| crystal | symmetry | case | theory | remark | result |
|---|---|---|---|---|---|
| otherwise H-covered Si(001)-2×1 under +1.5% in-plane strain | - | reaction Cl* + H* → HCl(g) (recombinative desorption; both atoms leave one Si atom) with both atoms from the first of two neighbouring top atoms that aren't dimerised (SiH-Cl and SiH-H), cell cross-section 2.44 nm² parallel to the surface | transition-state theory on ωB97M-V//r²SCAN+rVV10 with a CCSD(T) cluster correction | r2SCAN+rVV10 missed its lab check on barriers | log10[k(400 °C)/s⁻¹] -8.0; log10[k(600 °C)/s⁻¹] -3.0; log10[k(800 °C)/s⁻¹] 0.2; log10[k(1000 °C)/s⁻¹] 2.4 |
| missing oxygen atom in amorphous In-Zn oxide with an In-to-Zn atomic ratio of 1:1 | - | N = 162 atoms, sample 2 | HSE06 | a learned potential made the glass; not checked against measurements | long-range migration barrier from the lowest-energy site, charge state +2 1.32 eV |
| orthorhombic perovskite PZO | #55 | Al atom occupying a Pb lattice site, on the 4h site with 8 O neighbours at a mean 2.73 Å, elemental reservoirs | HSE06 | a lower state may be missing; not checked against measurements | midgap formation energy -2.62 eV; most stable charge state with the Fermi level at midgap 1 e; formation energy at the VBM for charge state +1 -4.57 eV; formation energy at the VBM for charge state 0 -0.83 eV; formation energy at the VBM for charge state -1 3.00 eV |
| CH$_{2}$CH adsorbed on the N/Ti termination of TiN(100) | - | - | rev-vdW-DF2 | - | Bader charge on the adsorbate (net) -0.57 e; work function shift on adsorption at 1 adsorbate per 1.07 nm² 0.50 eV; ω$_{max}$ of the adsorbate (harmonic) 3021 cm-1 |
| H$_{3}$PO$_{4}$-assisted hydrolysis of the Si–N bond of Si(NH$_{2}$)$_{2}$-NH in the Si(NH$_{2}$)$_{2}$NH(SiH$_{2}$NH)$_{2}$ ring (a silicon nitride cluster model) in aqueous solution | - | extra explicit waters: 3, etchant: 1 M, mechanism: associative | ωB97M-V/C-PCM//B3LYP-D4 | this method missed its lab check; in ωB97M-V/SMD it lies below a neighboring minimum, so is no barrier from that side | TS2 free energy vs. free reactants (2 H transfers, 25 °C) 11.9 kJ/mol |
| cation-deficient wurtzite Al$_{0.75}$Sc$_{0.25}$N with 4.17% of cation sites vacant to compensate O on 12.5% of anion sites | - | cell and ions relaxed to zero stress, one Al$_{34}$Sc$_{12}$N$_{42}$O$_{6}$ SQS cell, single ferroelectric domain | LDA | not checked against measurements | e33 2.22 C/m²; e31 -0.64 C/m²; e15 -0.26 C/m²; substrate-clamped piezoelectric coefficient (e$_{31}$,f) -1.87 C/m² |
| α-cristobalite SiO$_{2}$(101) with 4.9 Q3 silanols (single Si-OH) per nm² | - | reaction La-O-H* + Hf(NMe2)4 → La-O-Hf(NMe2)3* + HNMe2 (next cycle's ligand exchange; following O-H* + LaCp3 → O-La(C5H5)2* + CpH and then O-La(C5H5)2* + H2O → O-La(C5H5)(OH)* + CpH and then O-La(C5H5)(OH)* + H2O → O-La(OH)2* + CpH; the grafted La is bonded to two O and two OH of the surface), cell cross-section 1.63 nm² parallel to the surface | ωB97M-V//r²SCAN+rVV10 | not checked against measurements | reaction energy with both reactants and products at infinite separation -1.81 eV; reaction energy from separated reactants to adsorbed products, before desorption -3.06 eV; E$_{des}$ (product) 1.24 eV |
| gas-phase dissociative electron attachment e⁻ + Ti(allyl)Cl3 → Ti(allyl)Cl2⁻ + Cl | - | - | B2GP-PLYP-D3(BJ)//ωB97X-D3(BJ) | not checked against measurements; a ground state's spin is unsure | thermochemical onset at 0 K 2.18 eV |
| L10 PtZn | - | - | r²SCAN+SOC | not checked against measurements | squared Drude plasma frequency (ħω_p)² along a 43.2 eV²; (ħω_p,c)² 71.6 eV² |
| one Cu atom on a substrate-free 1H-MoTe$_{2}$ single layer with an isolated Te vacancy in the upper atomic plane of Te | - | - | RPBE on r²SCAN+rVV10 geometries | the same calculation in r2SCAN+rVV10 missed its lab check; the highest hop lies on one face, not in the crossing | energy at the top of the pass-through barrier, relative to the atom far from the sheet -0.70 eV; transition-state energy for passing through the sheet, relative to an adatom on the pristine sheet 0.06 eV |
| boron-doped ZrO$_{2}$ in the polar Pca2_1 phase, B on 6.25% of cation sites with compensating V_O on 1.56% of O sites | - | σ = 0, single SQS configuration, Zr$_{30}$B$_{2}$O$_{63}$ | r²SCAN+rVV10 | not checked against measurements | polycrystalline bulk modulus in the Hill approximation 199 GPa; isotropic aggregate shear modulus, (G$_{V}$ + G$_{R}$)/2 93 GPa |
| orthorhombic (Pca2_1) HfO$_{2}$(001) ferroelectric capacitor with Zr-terminated ZrN(111) electrodes at zero bias | - | film thickness 8 cation planes, misfit strain taken up by rock-salt ZrN, sharp interfaces, no domain walls, P measured from cubic fluorite | r²SCAN+rVV10 | not checked against measurements | bulk ⟨Δz⟩ (mean out-of-plane polar cation–anion offset) 0.29 Å |
| intermediate in the aqueous oxidation of the Si-H bond of Si(SiH3)(SnH3)(OH)-H (a cluster model of SiGeSn) by HO2⁻ | - | 3 further explicit waters, etchant at 1 mol/L, multistep oxidation; at this point: adduct | B3LYP-D4/C-PCM | - | silicon–hydrogen separation along the bond to the leaving group 1.543 Å |
| Hf1 Ni4 P2 | #136 | cell and coordinates from the r²SCAN meta-GGA | r²SCAN+SOC + Boltzmann transport with a constant mean free path | the same calculation in r2SCAN missed its lab check | apparent Hall density at T = 295 K based on the magnitude of the average R$_{H}$ 11.1 ×10²² cm⁻³; Hall mobility per nm of mean free path at 295 K 0.456 cm2/V·s |
| the aqueous cleavage of the Si-O bond of SiF3-OSi(OH)3 (a cluster model of SiO2) by water (helped by ethylenediamine) | - | 3 further explicit waters, etchant at 1 mol/L, associative path | ωB97M-V/C-PCM//B3LYP-D4 | this method missed its lab check; the change with temperature is unreliable | log₁₀(k$_{TST}$/s⁻¹) per bond (80 °C, [etchant] = 1 M) 6.7 |
| an isolated pair of neutral Zr and Sb atoms | - | lowest electronic state found, head-on collision, by centre-of-mass energy | scalar-relativistic Hartree-Fock | not checked against measurements | distance of closest approach r$_{0}$ at E = 1000 eV 0.703 Å; distance of closest approach r$_{0}$ at E = 3000 eV 0.4974 Å |
| bare m-HfO$_{2}$($\bar{1}$11) surface | - | ordered monolayer of the thiol C12H10S (R-SH → RS* + H*, R = biphenyl-4-yl, H* on a surface anion), coverage 2.29 molecules nm⁻², 1 per surface cell | r²SCAN+rVV10 on rev-vdW-DF2 geometries | not checked against measurements | grafting energy per molecule from the vapour onto the ungrafted surface (favourable when negative) -2.63 eV |
| decomposition of surface-bound CH$_{3}$CH to surface-bound CH$_{3}$C and hydrogen adatom on Ru(0001) | - | - | rev-vdW-DF2 | this method missed its lab check | forward activation barrier from the adsorbed reactant 0.01 eV |
| isolated TiO$_{2}$(001) slab of 4 cation layers cleaved from bulk anatase (I41/amd) | - | nothing adsorbed on either face | one-shot HSE06 on r²SCAN+rVV10 orbitals and geometries | not checked against measurements | surface energy γ (mean of both faces) 1.09 J m-2 |
| Si$_{3}$N$_{4}$/Si(111) interface | - | N atom (bonded to 3 Si at 1.72 to 1.79 Å; 0.0 Å from the defect's centre; 5.1 Å into the amorphous Si3N4 from the interface) at an N dangling bond (backed by three Si) (charge -1; 5.1 Å into the amorphous Si3N4 from the interface) in a stack | HSE06 ΔSCF | atoms' shifts narrowly missed their lab check; one small model of the interface | ΔBE(N 1s) vs. the interior mean of defect-free amorphous Si$_{3}$N$_{4}$ -0.63 eV |
| noncentrosymmetric orthorhombic Pca2₁ polymorph of ZrO$_{2}$ | - | (001)-oriented layer strained biaxially by +1%, whole-crystal polarization flip where former spacer layers turn polar and former polar layers turn into spacers | LDA | not checked against measurements | polarization switching barrier 44.1 meV per formula unit; half of the polarisation reversal 2P_s along the c-axis 53.4 μC cm⁻² |
| the aqueous cleavage of the Si-N bond of Si(NH2)3-NH2 (a cluster model of silicon nitride) by HCl | - | 3 further explicit waters, etchant at 1 mol/L, its parts already together, direct path with no adduct | LC-ωPBE-D3(BJ)/SMD//B3LYP-D4 | this method missed its lab check; the change with temperature is unreliable; a lower path may exist; ωB97M-V's Si-N barriers are far below those from measured etch rates | decadic logarithm of the Eyring–Polanyi rate per bond in s⁻¹ at 80 °C with the pre-formed etchant complex at 1 mol dm⁻³ 5.2 |
| monoclinic As2Se3 | P21/c | interstitial Ru | HSE06 | a lower state may be missing; less sure for a partly filled d or f shell; a charge may not be stable; this method missed its lab check | (2+/+) CTL above the VBM 0.95 eV; (2+/+) CTL below the CBM 1.10 eV; (+/0) CTL above the VBM 1.06 eV; (+/0) CTL below the CBM 1.00 eV |
| gaseous WF5I | - | - | PBE0-D3(BJ) | - | shortest W–F bond distance between the central atom and a ligand 1.836 Å; longest center-to-ligand W-F distance 1.846 Å; W-I bond length (central atom to ligand) 2.632 Å; IAO partial charge of the central W atom 2.21 e; central-atom W charge from Bader charge analysis 3.28 e |